Calculated properties

1. α-cristobalite SiO$_2$(101) surface with 4.9 single silanol groups per nm², band of the Si-O stretch of OH bonded to Hf and Si (mixed with the torsion of OH bonded to Si; 2 modes per cell) at the reacting site before the step Hf-O-H* + Hf(NMe2)4 → Hf-O-Hf(NMe2)3* + HNMe2 (earlier: HfCl4 binds at O-H and loses Cl as HCl, then H2O replaces the grafted group's Cl with OH, releasing HCl (three times)), supercell cross-section 1.6 nm²: GGA-PBEsol average bond length for the stretching mode 1.679 Å
2. (0001) face of beta-Si$_3$N$_4$ carrying 6.0 NH$_2$ sites and 6.0 NH sites per nm², band of the Mo-N stretch of N bonded to Mo and Si (mixed with the Si-N stretch of N bonded to Mo and Si; twist of NH2 bonded to two Si; one mode per cell) at the reacting site before the step N-MoCl4* + NH3 → N-MoCl3(NH2)* + HCl (earlier: MoCl5 binds at N-H and loses Cl as HCl; one surface proton had also moved), supercell cross-section 1.5 nm²: r2SCAN+rVV10 average bond length for the stretching mode 1.722 Å, k$_∥$ (Cartesian, interatomic, along the bond) 40.8 eV/Å², share of the assigned vibration in the band 42 %